Calculated properties

| Crystal | Space group | System | Theory | Distance between the Pd-Si neighbours that the load stretches most (at 17.5% shear strain) [Å] |
|---|---|---|---|---|
| Pd2Si | P-62m | Fe2P-type phase, under pure shear stress on (11-20) along [0001] | DFT (r2SCAN) | 3.350 |